DFT results

RuH2(PF3)4* on Ru(0001) was studied in detailed balance with unit sticking on rev-vdW-DF2 (remark: this method missed its lab check on binding energies; an adsorbed state has a lower form, perhaps behind a barrier; some starts fell apart, so it may be short-lived), where its log10 of the thermal desorption rate constant k_des in s⁻¹ at 200 °C equals 11.6, its log10 of the thermal desorption rate constant k_des in s⁻¹ at 300 °C equals 12.7 and its log10 of the thermal desorption rate constant k_des in s⁻¹ at 400 °C equals 13.4.

adsorbed NO on the Mo–Si-terminated t-MoSi2(110) surface (t = tetragonal) was studied in detailed balance with unit sticking on RPBE//rev-vdW-DF2 (remark: the same calculation in rev-vdW-DF2 missed its lab check on binding energies; some starts fell apart, so it may be short-lived), where its log10 of the thermal desorption rate constant k_des in s⁻¹ at 200 °C equals -6.8, its log10 of the thermal desorption rate constant k_des in s⁻¹ at 300 °C equals -2.6 and its log10 of the thermal desorption rate constant k_des in s⁻¹ at 400 °C equals 0.3.